crystal; space group; system; method; remark; result
Zr2AlC; R3m, no. 160; with the lattice vectors of Ti2AlC; hybrid DFT (HSE06); -; calculated bandgap energy 0.00 eV
In3SbSe2; Immm, no. 71; at 0.5 GPa; DFT-LDA; without LO-TO splitting; top zone-centre optical mode 169 cm^-1
SnHfO3; P2_1/m, no. 11; -; DFT (r2SCAN); -; bulk elastic modulus 94 GPa
La2Ir3Ge; R-3m; -; PET-OMat-S (machine-learned potential); -; bulk elastic modulus 146 GPa
VNi5; Cmmm; -; MACE-MPA-0 (machine-learned potential); -; atomic volume 11.1 Å3/atom
Sc4Al3N7; R-3m; -; DFT (PBEsol); -; "GH 166.2 GPa; VRH-averaged elastic modulus E 401.3 GPa; second-order elastic constant C11 457.2 GPa; second-order elastic constant C12 127.8 GPa; second-order elastic constant C13 91.61 GPa; second-order elastic constant C33 516.8 GPa"
cuprite (Cu2O); -; +1.5% uniaxial deformation along [111]; DFT (r2SCAN); -; "E_strain 0.163 meV/atom; σ_uniaxial (tensile > 0) 0.268 GPa"
MgVO2; C2/m; -; DFT (PBEsol); -; bulk elastic modulus 164 GPa
BaMg4Ge2Si; P4/mmm, no. 123; -; SevenNet-l3i5 (machine-learned potential); -; formation enthalpy -0.35 eV/atom
AuBiOSe; P4/nmm, no. 129; with the lattice vectors of AgBiOSe; r2SCAN+D3(BJ); without LO-TO splitting; top zone-centre optical mode 401 cm^-1
Sn2ZrF8; C2/m, no. 12; biaxial ε∥ = +2.4%, (001) plane; rVV10; -; "unit cell dimension a 10.62 Å; unit cell dimension b 7.886 Å; lattice parameter c 4.842 Å; D_calc 4.170 g/cm³; average nearest-neighbor distance 2.109 Å; shortest Sn–neighbor distance in the first coordination shell 2.227 Å"
ScRh2NiB; P4/mmm, no. 123; biaxial ε∥ = -3%, (110) plane; DFT (r2SCAN); -; lowest zone-center optical phonon frequency (negative if imaginary) -28.50 cm^-1